DFT results

transition-state theory on HSE06-D3(BJ)//r2SCAN+rVV10 predicts that the reaction O-H* + Hf(MeCp)2Me(OMe) → O-Hf(MeCp)2Me* + MeOH (Hf(MeCp)2Me(OMe) = methoxo(methyl)bis(methylcyclopentadienyl)hafnium) at a full inhibitor layer of butanethiol (bound by BuSH + OH* → C4H9S* + H2O; 3.3 per nm²) on a-HfO2 with an OH site density of 6.7 sites/nm² (lateral cell area 1.19 nm², under 10 Pa of gas) (remark: not checked against measurements; a surface atom is drawn up, over an unknown barrier; an unconfirmed saddle; one patch of a glass that a learned potential made; other bonds change too; the separated products may be too high; with estimated vibrations) has a log10 of the net rate per site in s⁻¹, ignoring competing reactions (150 °C) of -12.9, a log10 of the net rate per site in s⁻¹, ignoring competing reactions (250 °C) of -11.3 and a log10 of the net rate per site in s⁻¹, ignoring competing reactions (350 °C) of -10.3. B2GP-PLYP-D3(BJ)//ωB97X-D3(BJ) gives the gas-phase dissociation TaF4(OtBu) → TaF3(OtBu) + F (remark: not checked against measurements) a bond dissociation energy at 0 K of 6.13 eV. r2SCAN+rVV10 gives the reaction Ru(chd)(CO)3 → C9H7O3Ru* + H* (by C-H scission; Ru(chd)(CO)3 = tricarbonyl(1,3-cyclohexadiene)ruthenium) at a full inhibitor layer of ethanol (bound by EtOH → C2H5O* + ½ H2; 5.7 per nm²) on bare Ru(0001) (1.57 nm² cell) (remark: not checked against measurements; an unconfirmed saddle; the inhibitors move aside, over an unknown barrier) a transition-state energy (relative to the separated reactants) of 1.27 eV, an activation barrier (from the adsorbed state) of 1.74 eV and a shift of the transition-state energy by the inhibitor (inhibited less uninhibited surface, each at its best site) of 4.25 eV. scalar-relativistic r2SCAN gives the Be–Ne pair (neutral atoms, isolated) (lowest electronic state found, relative to the separated-atom limit) (remark: not checked against measurements) an interaction energy (2 Å apart) of 0.597 eV, an interaction energy (2.2 Å apart) of 0.383 eV, an interaction energy (2.4 Å apart) of 0.233 eV, an interaction energy (2.6 Å apart) of 0.135 eV, an interaction energy (2.8 Å apart) of 0.074 eV and an interaction energy (3 Å apart) of 0.038 eV. LAK ΔSCF on r2SCAN geometries gives an O atom (neighbours Ga at 1.84 Å (which has 3 O), Zn at 1.87 Å (4 O), Zn at 1.92 Å (4 O); 2.97 Å from the defect) at an O vacancy holding one H (charge -1; as H on metal; the missing O was bonded to 1 Ga and 3 Zn; nearest metals Ga at 1.7 Å, Zn at 1.8 Å, Zn at 2.1 Å, Ga at 3.7 Å and In at 3.7 Å) in amorphous InGaZnO4 with a low mass density of 4.75 g cm⁻³ (remark: not checked against measurements; a learned potential made the glass; it may ionize in a larger cell; metals trap two of the electrons, and in HSE06 such forms are almost never as stable as charge +1; without the cell's charged background, about 0.2 eV higher per unit of positive charge) a core-level O 1s binding-energy shift (relative to its element's mean in the defect-free film) of -0.87 eV. r2SCAN + T-matrix and Boltzmann transport gives P replacing N in zinc-blende boron nitride (charge-neutral) (remark: this method missed its lab check) a lattice thermal conductivity at 300 K (1e17 defects/cm³) of 814 W/(m K), a lattice thermal conductivity at 300 K (1e18 defects/cm³) of 805 W/(m K), a lattice thermal conductivity at 300 K (1e19 defects/cm³) of 740 W/(m K), a lattice thermal conductivity at 300 K (1e20 defects/cm³) of 514 W/(m K) and a lattice thermal conductivity at 300 K (1e21 defects/cm³) of 249 W/(m K). B2GP-PLYP-D3(BJ)//ωB97X-D3(BJ) predicts that gas-phase C2HCl3 fragmentation yielding CCl2 and CHCl (parent molecule: trichloroethylene) (remark: not checked against measurements; a ground state's spin is unsure) has a bond dissociation energy at 0 K of 5.90 eV. PBEsol (partly with r2SCAN force constants) + T-matrix and Boltzmann transport gives Cl on P's site in zinc-blende BP in F-43m (charge +2, no free-carrier scattering, 1e20 defects/cm³) (remark: the same calculation in r2SCAN missed its lab check on dopants that give free carriers; from a small supercell, whose images affect the defect strongly) a lattice thermal conductivity at 200 K of 285 W/(m K), a lattice thermal conductivity at 400 K of 134 W/(m K) and a lattice thermal conductivity at 600 K of 94.5 W/(m K). r2SCAN gives near-interfacial O_i defect in an a-Al2O3/a-InGaZn4O7 stack (a-Al2O3, distance to interface 2 = 1.4 Å, q = +1: bonds to 2 Al + 1 In, q = -2: bonds to 2 Al + 1 In) (remark: one site in one model; the defect moves or rebonds away from this site; its depth differs with its charge; the same calculation in HSE06 missed its lab check) an effective correlation energy U (charge -1) of -0.36 eV. r2SCAN gives dissolved Al in CoSi2 in Fm-3m (rich limits set by the pure elements or spontaneous vacancies, ignoring other compounds) (remark: not checked against measurements) an equilibrium activation energy of diffusion as an interstitial, from its most stable site (Co-rich) of 4.32 eV and an equilibrium activation energy of diffusion as an interstitial, from its most stable site (Si-rich) of 3.71 eV. r2SCAN on r2SCAN+rVV10 geometries gives intact adsorbed Hf(OiPr)4 on α-Al2O3 (0001) (hydroxylated, bridging OH: 15.3 nm⁻²) (adsorption density 0.73 nm⁻²) a shift of the vacuum level by the adsorbate (relative to the adsorbate-free surface) of -0.16 eV. r2SCAN predicts that the P21/c monoclinic phase of ZrO2 with Sr dopants at 3.12% of cation sites and charge-neutralizing O vacancies at 1.56% of sites (epitaxial constraint: polar phase (111), biaxial strain +3%, orientation of lowest energy for this phase, 1 SQS, Zr31SrO63) (remark: not checked against measurements) has an energy relative to the polar Pca21 film of -40.1 meV per formula unit. PBEsol on rescaled r2SCAN geometries gives a suspended 1.33 nm diameter [110]-oriented nanowire of tantalum metal in No. 229 (36 atoms per unit cell, T = 300 K, transport along the wire axis) (remark: not checked against measurements; functionals differ widely on its moments; the k-mesh may miscount a channel) a ballistic conductance (Fermi level shifted by -0.2 eV) of 11.3 G₀, a ballistic conductance (Fermi level shifted by -0.1 eV) of 10.2 G₀, a ballistic conductance (Fermi level shifted by +0.1 eV) of 10.6 G₀ and a ballistic conductance (Fermi level shifted by +0.2 eV) of 10.9 G₀. RPBE//rev-vdW-DF2 predicts that the reaction PhEt* → cyclo[C(CHCH3)CHCHCHCHCH]* + H* on Mo(110) (PhEt: ethylbenzene) (remark: not checked against measurements) has a reaction energy (each species adsorbed separately) of -0.30 eV. r2SCAN+rVV10 predicts that AlN(10-10), with one OH on each top Al and one H on each top N, after replacing 6.5 OH per nm² by F (lateral cell area of 0.93 nm²) (remark: from a provisional projection; the starting surface has a lower form) has a mean F-Al ICOHP (added F bonded to 1 Al) of -7.71 eV and a mean F-Al bond order ICOBI (added F bonded to 1 Al) of 0.62. r2SCAN predicts that Cl impurity at the fcc-Cu Σ13(510)[001] STGB (replacing Cu at the most compressed boundary site, coverage of one solute atom per 0.98 nm²) (remark: this method missed its lab check) has a segregation energy from a substitutional site in bulk Cu (negative if bound) of -0.38 eV.